Computed values

low-density non-crystalline InGaZnO4 (mass density 5.24 g/cm³), O atom (bonded to 1 In, 1 Ga and 1 Zn at 1.79 to 2.14 Å), defect-free, quenched sample 8 by HSE06 on r2SCAN geometries (remark: such values missed their lab check; a learned potential made the glass) => oxygen-17 quadrupolar coupling C_Q 4.25 MHz